formula  case  theory  remark  shortest bond length Cu-Cu [Å]  longest bond length Cu-Cu [Å]  bond length Cu-Si (to the adsorbate) [Å]
pristine Cu(110)  surface Cu atom (bonded to 7 Cu, and to Si of the adsorbate; 0.1 Å above the adsorbate-free surface's top heavy atom; one of 2 alike) beside the adsorbed product of the step SiMe3(NMe2) → SiMe3* + NMe2*, at a coverage of 0.93/nm²  r2SCAN+rVV10  the product may have lower forms  2.42  2.59  2.51